{"compound": "Mn2SnS4", "space_group": "P2/m", "method": "DFT-r2SCAN", "site moments (Sn) [μB]": -0.04}
{"compound": "Ba2CaAu4Ga3", "space_group": "P-4m2", "method": "DFT-r2SCAN", "electrons per atom (filled shells, Ba 5p)": 6.0, "band centre from the Fermi level (filled shells, Ba 5p) [eV]": -13.78, "electrons per atom (filled shells, Au 5d)": 9.7, "band centre from the Fermi level (filled shells, Au 5d) [eV]": -4.82, "electrons per atom (filled shells, Ga 4s)": 1.6, "band centre from the Fermi level (filled shells, Ga 4s) [eV]": -6.07}
{"compound": "YAgIn", "space_group": "P6_3/mmc", "method": "DFT-r2SCAN", "field gradient Vzz (Y) [×10²¹ V/m²]": -2.16, "field gradient's asymmetry (Y)": 0.00, "field gradient Vzz (Ag) [×10²¹ V/m²]": 9.46, "field gradient's asymmetry (Ag)": 0.00, "field gradient Vzz (In) [×10²¹ V/m²]": 18.6, "field gradient's asymmetry (In)": 0.00}
{"compound": "ZrRu6Al5", "space_group": "Immm", "method": "DFT-r2SCAN", "electrons per atom (filled shells, Zr 4d)": 2.9, "band centre from the Fermi level (filled shells, Zr 4d) [eV]": -2.76, "electrons per atom (filled shells, Ru 4d)": 7.5, "band centre from the Fermi level (filled shells, Ru 4d) [eV]": -2.08, "electrons per atom (filled shells, Al 3p)": 2.0, "band centre from the Fermi level (filled shells, Al 3p) [eV]": -3.41}
{"compound": "CaPd4In2Sn", "space_group": "R-3m", "method": "DFT-r2SCAN", "elastic constant (C11) [GPa]": 154, "elastic constant (C12) [GPa]": 81.9, "elastic constant (C13) [GPa]": 79.7, "elastic constant (C33) [GPa]": 136, "elastic constant (C44) [GPa]": 19.2, "elastic constant (C14) [GPa]": -5.7}
{"compound": "LiVCl3", "space_group": "C2/m", "method": "r2SCAN+U shifted to the HSE06 gap", "refractive index at long wavelengths": 1.75, "electronic permittivity": 3.05, "refractive index at 589 nm": 1.77, "birefringence at long wavelengths": 0.028, "birefringence at 589 nm": 0.030, "Abbe number": 44}
{"compound": "Mg2Pd8Ga", "space_group": "C2/m", "method": "DFT-r2SCAN", "states at the Fermi level per eV per atom of its element (Pd 4d)": 0.25, "states at the Fermi level per eV per atom of its element (Ga 4s)": 0.072, "states at the Fermi level per eV per atom of its element (Ga 4p)": 0.34}
{"compound": "La6Co3Cu", "space_group": "P2_1/m", "method": "DFT-r2SCAN", "mean Bader basin volume (La) [Å³]": 27.8, "mean Bader basin volume (Co) [Å³]": 25.2, "mean Bader basin volume (Cu) [Å³]": 29.4}
{"compound": "GdZn3As3", "space_group": "P6_3/mmc", "method": "DFT-HSE06", "calculated least direct gap [eV]": 0.64}
{"compound": "4H-niobium diselenide", "space_group": "P-6m2", "method": "r2SCAN+rVV10", "permittivity at 633 nm (ε1)": 11, "permittivity at 633 nm (ε2)": 5.7}
{"compound": "CaZn", "space_group": "Pnma", "method": "DFT-r2SCAN", "elastic constant (C11) [GPa]": 36.3, "elastic constant (C12) [GPa]": 35.3, "elastic constant (C13) [GPa]": 24.5, "elastic constant (C22) [GPa]": 55.0, "elastic constant (C23) [GPa]": 27.8, "elastic constant (C33) [GPa]": 50.0}
{"compound": "Ba2AuAl7", "space_group": "P-4m2", "method": "DFT-r2SCAN", "mean interband ε2 from 800 to 2500 nm": 29}
{"compound": "Mg2AuGe", "space_group": "P4/mmm", "method": "DFT-r2SCAN", "shear modulus [GPa]": 14.5, "Young's modulus [GPa]": 40.8, "Poisson ratio": 0.41, "density [g/cm³]": 7.23, "hydrostatic bulk modulus [GPa]": 71.4, "universal anisotropy index": 3.4}
{"compound": "BaAlSi4O3N5", "space_group": "Cmc21", "method": "DFT-r2SCAN", "nearest neighbours (Si–O) [Å]": 1.61, "nearest neighbours (Si–N) [Å]": 1.64, "nearest neighbours (Al–O) [Å]": 1.75, "nearest neighbours (Ba–O) [Å]": 2.86}
{"compound": "Sc5GaSb3", "space_group": "Pnma", "method": "DFT-r2SCAN", "mean Bader basin volume (Sc) [Å³]": 12.7, "mean Bader basin volume (Ga) [Å³]": 29.4, "mean Bader basin volume (Sb) [Å³]": 37.7}
{"compound": "C14H16CuN2O6", "space_group": "P-1", "method": "r2SCAN+rVV10", "nearest neighbours (H–O) [Å]": 1.01, "nearest neighbours (H–C) [Å]": 1.08, "nearest neighbours (C–O) [Å]": 1.26, "nearest neighbours (N–C) [Å]": 1.34, "nearest neighbours (N–Cu) [Å]": 1.97}
{"compound": "In2AlCrO6", "space_group": "R3", "method": "r2SCAN+U", "elastic constant (C15) [GPa]": -13.7}
{"compound": "ZrRuIr2", "space_group": "P4/mmm", "method": "DFT-r2SCAN", "mean interband ε2 from 800 to 2500 nm": 45}
{"compound": "BaCaSi2", "space_group": "Amm2", "method": "DFT-r2SCAN", "resistivity times mean free path along worst axis [×10⁻¹⁶ Ω m²]": 80.5}
{"compound": "Ba2YBi2", "space_group": "Ibam", "method": "r2SCAN+rVV10", "states at the Fermi level [per eV per atom]": 0.39}
{"compound": "Tl4HfS4", "space_group": "P-1", "method": "r2SCAN+rVV10", "distance to the next valence band [eV]": 0.00}
{"compound": "Lu3Ir2Ge3", "space_group": "Cmcm", "method": "DFT-r2SCAN", "unscreened plasma energy of free electrons [eV]": 3.20, "least unscreened plasma energy over polarisations [eV]": 2.45, "lowest plasmon [eV]": 17.38, "sunlight absorbed by an opaque piece [%]": 50, "daylight through a 10 nm film [%]": 34, "width of hyperbolic range [eV]": 0.00}
{"compound": "Cu7In3", "space_group": "P-1", "method": "DFT-r2SCAN", "interband ε2 (3 eV)": 11, "interband ε2 (5 eV)": 6.1}
{"compound": "C10H14MnN4O8", "space_group": "P-1", "method": "r2SCAN+rVV10", "bulk modulus [GPa]": 20}